Computed values

Crystal; Symmetry; Case; Method; Remark; ΔE vs. the undeformed cell [meV per atom]
Zn4S3O; P3m1; +2% biaxial strain in the (0001) plane, other dimensions held; DFT-HSE06; doubtful: it includes the strain energy of another functional's geometry; -5.433